Computed values

According to r2SCAN shifted to the HSE06 gap, La1 Li1 Ni1 Sn1 in F-43m has an α at 589 nm (direct transitions only) of 58 per μm and an ideal solar cell efficiency for a 0.5 μm thick absorber with direct absorption only of 12.9 %.

At the r2SCAN shifted to the HSE06 gap level, Nb3 Sb2 Te5 in I-43m shows an α at 589 nm (direct transitions only) of 28 per μm and an ideal solar cell efficiency for a 0.5 μm thick absorber with direct absorption only of 25.1 %.

According to r2SCAN shifted to the HSE06 gap, CrSbSe in P213 has an α at 589 nm (direct transitions only) of 37 per μm and an ideal solar cell efficiency for a 0.5 μm thick absorber with direct absorption only of 19.7 %.

At the r2SCAN shifted to the HSE06 gap level, Ge₁₉P₄Br₄ clathrate shows an α at 589 nm (direct transitions only) of 0.00 per μm and an ideal solar cell efficiency for a 0.5 μm thick absorber with direct absorption only of 14.2 %.

According to r2SCAN shifted to the HSE06 gap with spin–orbit coupling, Bi5CuS8 in F-43m has an α at 589 nm (direct transitions only) of 33 per μm and an ideal solar cell efficiency for a 0.5 μm thick absorber with direct absorption only of 26.0 %.

According to r2SCAN shifted to the HSE06 gap, Mg1 Rh1 Sc1 Sn1 in F-43m has an α at 589 nm (direct transitions only) of 69 per μm and an ideal solar cell efficiency for a 0.5 μm thick absorber with direct absorption only of 7.6 %.

According to r2SCAN shifted to the HSE06 gap, Ga1 Mn1 Rh1 Ta1 in F-43m has an α at 589 nm (direct transitions only) of 14 per μm and an ideal solar cell efficiency for a 0.5 μm thick absorber with direct absorption only of 18.3 %.

According to r2SCAN shifted to the HSE06 gap, La2Pa2O7 in Fd-3m has an α at 589 nm (direct transitions only) of 5.5 per μm and an ideal solar cell efficiency for a 0.5 μm thick absorber with direct absorption only of 29.7 %.

At the r2SCAN+rVV10 shifted to the HSE06 gap level, KHgTlTe in F-43m shows an α at 589 nm (direct transitions only) of 20 per μm and an ideal solar cell efficiency for a 0.5 μm thick absorber with direct absorption only of 29.7 %.

At the r2SCAN shifted to the HSE06 gap with spin–orbit coupling level, Hg1 Po1 Rb2 in Fm-3m shows an α at 589 nm (direct transitions only) of 46 per μm and an ideal solar cell efficiency for a 0.5 μm thick absorber with direct absorption only of 29.5 %.

According to r2SCAN shifted to the HSE06 gap, PtAsP in P213 has an α at 589 nm (direct transitions only) of 21 per μm and an ideal solar cell efficiency for a 0.5 μm thick absorber with direct absorption only of 14.8 %.

According to r2SCAN shifted to the HSE06 gap, NiCoCr4S8 in F-43m has an α at 589 nm (direct transitions only) of 30 per μm and an ideal solar cell efficiency for a 0.5 μm thick absorber with direct absorption only of 19.0 %.

According to r2SCAN+rVV10 shifted to the HSE06 gap, Cu3 Na1 Te4 Ti1 in P-43m has an α at 589 nm (direct transitions only) of 0.00 per μm and an ideal solar cell efficiency for a 0.5 μm thick absorber with direct absorption only of 13.6 %.

At the r2SCAN+rVV10 shifted to the HSE06 gap level, Cs2 I6 K1 Rh1 in Fm-3m shows an α at 589 nm (direct transitions only) of 0.00 per μm and an ideal solar cell efficiency for a 0.5 μm thick absorber with direct absorption only of 11.6 %.

According to r2SCAN+rVV10 shifted to the HSE06 gap, antifluorite K₂ReBr₆ in Fm-3m has an α at 589 nm (direct transitions only) of 0.00 per μm and an ideal solar cell efficiency for a 0.5 μm thick absorber with direct absorption only of 3.1 %.

According to r2SCAN+rVV10 shifted to the HSE06 gap, Rb2TcI6 in Fm-3m has an α at 589 nm (direct transitions only) of 2.9 per μm and an ideal solar cell efficiency for a 0.5 μm thick absorber with direct absorption only of 19.5 %.

At the r2SCAN shifted to the HSE06 gap with spin–orbit coupling level, Cs₂AgBiCl₆ double perovskite in Fm-3m shows an α at 589 nm (direct transitions only) of 0.00 per μm and an ideal solar cell efficiency for a 0.5 μm thick absorber with direct absorption only of 5.2 %.

According to r2SCAN+rVV10 shifted to the HSE06 gap, Fr1 Se3 U1 in Pm-3m has an α at 589 nm (direct transitions only) of 19 per μm and an ideal solar cell efficiency for a 0.5 μm thick absorber with direct absorption only of 29.3 %.

According to r2SCAN shifted to the HSE06 gap, TaP2O7 in Pa-3 has an α at 589 nm (direct transitions only) of 24 per μm and an ideal solar cell efficiency for a 0.5 μm thick absorber with direct absorption only of 22.2 %.

According to r2SCAN shifted to the HSE06 gap, Ca1 O12 Pd3 Ti4 in Im-3 has an α at 589 nm (direct transitions only) of 0.00 per μm and an ideal solar cell efficiency for a 0.5 μm thick absorber with direct absorption only of 17.7 %.

At the r2SCAN+rVV10 shifted to the HSE06 gap level, Rb3 Se4 V1 in I-43m shows an α at 589 nm (direct transitions only) of 0.00 per μm and an ideal solar cell efficiency for a 0.5 μm thick absorber with direct absorption only of 20.2 %.

According to r2SCAN shifted to the HSE06 gap, Bi1 Ir1 S1 in P2₁3 has an α at 589 nm (direct transitions only) of 15 per μm and an ideal solar cell efficiency for a 0.5 μm thick absorber with direct absorption only of 20.8 %.

According to r2SCAN+rVV10 shifted to the HSE06 gap, Cl12 Cs4 Pb1 Sn3 in Im-3m has an α at 589 nm (direct transitions only) of 6.3 per μm and an ideal solar cell efficiency for a 0.5 μm thick absorber with direct absorption only of 30.9 %.

According to r2SCAN shifted to the HSE06 gap with spin–orbit coupling, CsCl-type CsAu in Pm-3m has an α at 589 nm (direct transitions only) of 6.3 per μm and an ideal solar cell efficiency for a 0.5 μm thick absorber with direct absorption only of 19.9 %.